According to transition-state theory on r2SCAN+rVV10, the reaction Ru(PhEt)(Et-chd) → Ru(PhEt)* + Et-chd (with further changes of bonds; Ru(PhEt)(Et-chd) = (1-ethyl-1,4-cyclohexadiene)(ethylbenzene)ruthenium) on SiO2(101) (α-cristobalite, 4.9 Si-H/nm²) (1.63 nm² surface unit cell, gas-phase pressure of 10 Pa) (remark: this method missed its lab check on sticking probabilities; a lower path may exist; an upper limit; from a constrained structure, not a true saddle; with estimated vibrations) has an Arrhenius activation energy of the surface reaction starting from the adsorbed state at 250 °C of 1.49 eV, a log10 of the prefactor of the reaction from the adsorbed state in s⁻¹ at 250 °C of 13.4, a log10(k/s⁻¹) from the adsorbed state at 250 °C of -0.9 and a log10 of the reaction probability per surface collision at 250 °C of -13.7.
According to transition-state theory on HSE06-D3(BJ)//r2SCAN+rVV10, the reaction [C4H9S]* + HfCl4 → Cl* + [C4H9S]HfCl3 at a full inhibitor layer of butanethiol (bound by BuSH + NH2* → C4H9S* + NH3; 3.4 per nm²), less one molecule per cell, on Si(100)-(2×1) with one Si–NH2 and one Si–H per dimer and all Si–NH2 sites along the same edge of the row (1.18 nm² surface unit cell, gas-phase pressure of 10 Pa) (remark: not checked against measurements; an unconfirmed saddle; with estimated vibrations) has an Arrhenius activation energy of the surface reaction starting from the adsorbed state at 250 °C of 1.39 eV, a log10(k/s⁻¹) from the adsorbed state at 250 °C of -0.3, a log10 kr (reverse reaction, kr in s⁻¹) at 250 °C of 7.3 and a log10 of the reaction probability per surface collision at 250 °C of -4.9.
According to transition-state theory on r2SCAN+rVV10, the reaction [C8H17O3P]H* + MoCl5 → [C8H17O3P]MoCl4* + HCl at a full inhibitor layer of octylphosphonic acid (bound by OctPO3H2 → PC8H18O3* + ½ H2; 5.9 per nm²), less one molecule per cell, on pristine Mo(110) (1.54 nm² surface unit cell, gas-phase pressure of 10 Pa) (remark: not checked against measurements; a higher saddle may lie on the way; each molecule is taken to wait as the bound ion; from a constrained structure, not a true saddle; the adsorbed precursor is ionized, so this holds only at about one per cell; the reference layer relaxed to a lower form; with estimated vibrations) has an Arrhenius activation energy of the surface reaction starting from the adsorbed state at 400 °C of 1.01 eV, a log10 of the prefactor of the reaction from the adsorbed state in s⁻¹ at 400 °C of 12.0 and a log10(k/s⁻¹) from the adsorbed state at 400 °C of 4.5.
According to transition-state theory on optB88-vdW//r2SCAN+rVV10, the reaction [C3H9O3Si]* + HfCl4 → Cl* + [C3H9O3Si]HfCl3* at a full inhibitor layer of trimethoxy(propyl)silane (bound by Si(nPr)(OMe)3 → SiC6H15O3* + ½ H2; 1.4 per nm²), less one molecule per cell, on pristine Co(0001) (1.47 nm² surface unit cell, gas-phase pressure of 10 Pa) (remark: not checked against measurements; a higher saddle may lie on the way; from a constrained structure, not a true saddle; with estimated vibrations) has an Arrhenius activation energy of the surface reaction starting from the adsorbed state at 250 °C of 0.04 eV, a log10(k/s⁻¹) from the adsorbed state at 250 °C of 12.7, a log10 kr (reverse reaction, kr in s⁻¹) at 250 °C of 8.4 and a log10 of the reaction probability per surface collision at 250 °C of 0.0.
According to transition-state theory on optB88-vdW//r2SCAN+rVV10, the reaction RuO4 → RuO3* + O* on pristine Cu(110) (1.08 nm² surface unit cell, gas-phase pressure of 10 Pa) (remark: r2SCAN+rVV10 missed its lab check on sticking probabilities) has an Arrhenius activation energy of the surface reaction starting from the adsorbed state at 250 °C of 0.45 eV, a log10(k/s⁻¹) from the adsorbed state at 250 °C of 8.5, a log10 kr (reverse reaction, kr in s⁻¹) at 250 °C of 5.8 and a log10 of the site-normalized forward reaction rate in s⁻¹ at 250 °C, treating the reaction as irreversible of 4.3.
At the transition-state theory on optB88-vdW//r2SCAN+rVV10 level, the reaction Si-H* + RuCp2 → Si-Ru(C5H5)* + CpH (with further changes of bonds; RuCp2 = bis(cyclopentadienyl)ruthenium) on Si0.5Ge0.5(100)-(2×1) slab with one H adsorbed on each atom of the surface dimers (1.22 nm² surface unit cell, gas-phase pressure of 10 Pa) (remark: r2SCAN+rVV10 missed its lab check on sticking probabilities; one random arrangement of the alloy) shows an Arrhenius activation energy of the surface reaction starting from the adsorbed state at 250 °C of 1.65 eV, a log10(k/s⁻¹) from the adsorbed state at 250 °C of -3.1, a log10 kr (reverse reaction, kr in s⁻¹) at 250 °C of 12.1 and a log10 of the reaction probability per surface collision at 250 °C of -13.7.
According to transition-state theory on r2SCAN+rVV10, the reaction Mo(CO)6 → Mo(CO)5* + CO* on bare TiC(100) (1.21 nm² cell, gas at 10 Pa) (remark: this method missed its lab check on sticking probabilities; the saddle may be that of another motion) has an Arrhenius activation energy of the surface reaction starting from the adsorbed state at 250 °C of 0.69 eV, a log10 of the prefactor of the reaction from the adsorbed state in s⁻¹ at 250 °C of 14.1, a log10(k/s⁻¹) from the adsorbed state at 250 °C of 7.4, a log10 kr (reverse reaction, kr in s⁻¹) at 250 °C of 5.9 and a log10 of the site-normalized forward reaction rate in s⁻¹ at 250 °C, treating the reaction as irreversible of 4.1.
According to transition-state theory on ωB97M-V//r2SCAN+rVV10, the reaction O-H* + InCp → O-In* + CpH (InCp = (cyclopentadienyl)indium) at a full inhibitor layer of (dimethylamino)trimethylsilane (bound by SiMe3(NMe2) + H* → SiC3H9* + C2H7N; 2.7 per nm²) on amorphous Al2O3 with 7.2 OH per nm² (1.11 nm² cell, gas at 10 Pa) (remark: not checked against measurements; one patch of a glass that a learned potential made; the slab has a lower form; with estimated vibrations) has an Arrhenius activation energy of the surface reaction starting from the adsorbed state at 250 °C of 0.94 eV, a log10(k/s⁻¹) from the adsorbed state at 250 °C of 3.4, a log10 kr (reverse reaction, kr in s⁻¹) at 250 °C of 1.7, a log10 of the first-order rate constant for desorption of the gaseous product in s⁻¹ at 250 °C of 12.2 and a log10 of the reaction probability per surface collision at 250 °C of -6.7.
At the transition-state theory on rev-vdW-DF2//r2SCAN+rVV10 level, the reaction Ru(tmm)(CO)3 → Ru(tmm)(CO)2* + CO* (Ru(tmm)(CO)3 = tricarbonyl(trimethylenemethane)ruthenium) at a full inhibitor layer of butanoic acid (bound by nPrCOOH → C4H7O2* + ½ H2; 5.6 per nm²) on clean TiN (100) facet (1.78 nm² surface unit cell, gas-phase pressure of 10 Pa) (remark: not checked against measurements; from a constrained structure, not a true saddle; its electronic state is in doubt; with estimated vibrations) shows an Arrhenius activation energy of the surface reaction starting from the adsorbed state at 250 °C of 5.00 eV and a log10(k/s⁻¹) from the adsorbed state at 250 °C of -36.8.
At the transition-state theory on ωB97M-V//r2SCAN+rVV10 level, the reaction Mo(CO)6 → Mo(CO)5* + CO on (-111) facet of monoclinic HfO2 bearing 2.3 terminal and 6.9 bridging chlorine atoms per square nanometer (1.31 nm² surface unit cell, gas-phase pressure of 10 Pa) (remark: r2SCAN+rVV10 missed its lab check on sticking probabilities; includes the strain of a crowded layer) shows an Arrhenius activation energy of the surface reaction starting from the adsorbed state at 250 °C of 1.37 eV, a log10(k/s⁻¹) from the adsorbed state at 250 °C of 0.8, a log10 kr (reverse reaction, kr in s⁻¹) at 250 °C of 7.1 and a log10 of the reaction probability per surface collision at 250 °C of -11.7.
According to transition-state theory on HSE06-D3(BJ)//r2SCAN+rVV10, the reaction [C4H9S]* + Hf(NMe2)4 → NMe2* + [C4H9S]Hf(NMe2)3 (Hf(NMe2)4 = tetrakis(dimethylamido)hafnium) at a full inhibitor layer of butanethiol (bound by BuSH + OH* → C4H9S* + H2O; 5.5 per nm²) on wurtzite ZnO(0001) surface hydroxylated with 5.6 OH/nm² at bridging sites (1.44 nm² surface unit cell, gas-phase pressure of 10 Pa) (remark: not checked against measurements; from a constrained structure, not a true saddle; the polar slab has an unscreened field; with estimated vibrations) has an Arrhenius activation energy of the surface reaction starting from the adsorbed state at 250 °C of 6.82 eV, a log10(k/s⁻¹) from the adsorbed state at 250 °C of -58.0 and a log10 of the reaction probability per surface collision at 250 °C of -72.9.
At the transition-state theory on optB88-vdW//r2SCAN+rVV10 level, the reaction Hf(NMe2)4 → C8H23HfN4* + H* (by C-H scission, on the surface's metal atoms; Hf(NMe2)4 = tetrakis(dimethylamido)hafnium) at a full inhibitor layer of (dimethylamino)trimethylsilane (bound by SiMe3(NMe2) → SiC5H14N* + ½ H2; 1.9 per nm²), less one molecule per cell, on bare cubic TaN(100), distorted (1.54 nm² cell, gas at 10 Pa) (remark: not checked against measurements; its electronic state is in doubt; the ideal slab's distortion is peculiar to this cell; with estimated vibrations) shows an Arrhenius activation energy of the surface reaction starting from the adsorbed state at 250 °C of 1.23 eV, a log10(k/s⁻¹) from the adsorbed state at 250 °C of 1.2 and a log10 of the reaction probability per surface collision at 250 °C of -10.3.